Calculated properties

| compound | symmetry | system | theory | remark | surface energy [J/m2] |
|---|---|---|---|---|---|
| tetragonal Nb2Pd(101) | I4/mcm, tetragonal | 7.9 Å film | AM05 | doubtful: it includes the strain energy of another functional's geometry | 2.42 |
| orthorhombic TlCO2H(001) | Pnna, orthorhombic | 5.8 Å film | WC | doubtful: it includes the strain energy of another functional's geometry | 0.20 |
| Sc2Hf2N3 | C2/m | (001) surface, 10.8 Å film | r2SCAN+SOC | doubtful: it includes the strain energy of another functional's geometry | 1.77 |
| hexagonal InBiO2(10-10) | P63/mmc, hexagonal | 14.5 Å film | GGA-PBEsol | - | 0.68 |
| ScAlN2 | P4/nmm | (100) surface, 12.3 Å film | PET-MAD-S 1.6 (machine-learned potential) | - | 2.66 |
| tetragonal ZrTiPd(100) | P4/nmm, tetragonal | 7.9 Å film | BEEF-vdW | - | 1.96 |
| Fe3Co3Ni | I4mm | (110) surface, 5.2 Å film | EAM (force field) | - | 1.82 |
| tetragonal ZnAl3(110) | P4/mmm, tetragonal | 8.0 Å film | r2SCAN+D3(BJ)-ATM | - | 1.23 |
| monoclinic MgSiPAs(010) | Cc, monoclinic | 12.4 Å film | GGA-PBEsol | - | 0.80 |
| monoclinic NbW4(100) | C2/m, monoclinic | 19.4 Å film | r²SCAN | - | 3.75 |
| tetragonal Mn3Ni2(001) | P4/mmm, tetragonal | 7.6 Å film | AM05 | doubtful: it includes the strain energy of another functional's geometry | 3.04 |
| Au3CuIn | P21/c | (001) surface, 16.6 Å film | BEEF-vdW | doubtful: it includes the strain energy of another functional's geometry | 0.79 |
| tetragonal TaRh2Al(100) | I4/mmm, tetragonal | 10.1 Å film | DFT-LDA | doubtful: it includes the strain energy of another functional's geometry | 2.69 |
| orthorhombic RbCuO2(100) | Cmcm, orthorhombic | 7.3 Å film | r²SCAN | - | 0.28 |
| monoclinic Pt7Ag5(100) | P2/m, monoclinic | 17.8 Å film | GGA-PBEsol | - | 1.91 |
| Ti2PdCu2Zn2 | R-3m | (10-11) surface, 10.8 Å film | HSE | doubtful: it includes the strain energy of another functional's geometry | 1.96 |
| hexagonal Y2Fe3Al(10-10) | P63/mmc, hexagonal | 4.5 Å film | r²SCAN | - | 1.17 |
| Tl2HgSnTe4 | I-42m | (100) surface, 16.8 Å film | WC | doubtful: it includes the strain energy of another functional's geometry | 0.18 |
| fergusonite lutetium niobate(010) | - | 5.4 Å film | HSE | - | 1.22 |
| tetragonal CaZn2Al2(100) | I4/mmm, tetragonal | 4.1 Å film | PET-OMat-S (machine-learned potential) | - | 0.93 |
| LaO2 | Amm2 | (010) surface, 7.4 Å film | GGA-PBEsol | - | 1.15 |
| tetragonal NbPd2(110) | I4/mmm, tetragonal | 7.1 Å film | GGA-PBEsol | - | 1.93 |
| monoclinic CoRhAs2(010) | P21/m, monoclinic | 3.5 Å film | r2SCAN-L | doubtful: it includes the strain energy of another functional's geometry | 0.45 |
| monoclinic In2Ti2O7(110) | C2/m, monoclinic | 5.2 Å film | MS-B86bl | doubtful: it includes the strain energy of another functional's geometry | 0.74 |
| Mn2GeO4 | Pbam | (010) surface, 4.6 Å film | rigid-ion Morse (force field) | not the ground state | 1.68 |
| tetragonal Ag8Sn(001) | I4/mmm, tetragonal | 4.1 Å film | r2SCAN+SOC | doubtful: it includes the strain energy of another functional's geometry | 0.95 |
| tetragonal Fr2TaOCl5(100) | I4mm, tetragonal | 10.6 Å film | r²SCAN | - | 0.11 |
| Sr3CaS4 | P4/mmm | (110) surface, 11.8 Å film | AM05 | doubtful: it includes the strain energy of another functional's geometry | 0.44 |
| orthorhombic lanthanum yttrium oxide(001) | Pnma, orthorhombic | 11.7 Å film | WC | doubtful: it includes the strain energy of another functional's geometry | 1.24 |
| tetragonal BaAu2GaAl(100) | I-4m2, tetragonal | 8.9 Å film | r²SCAN | - | 0.87 |
| triclinic V3W3Mo(001) | P-1, triclinic | 12.1 Å film | DFT-LDA | doubtful: it includes the strain energy of another functional's geometry | 4.01 |
| orthorhombic CuPS(010) | Pnma, orthorhombic | 7.1 Å film | PET-OMAD-S (machine-learned potential) | - | 0.56 |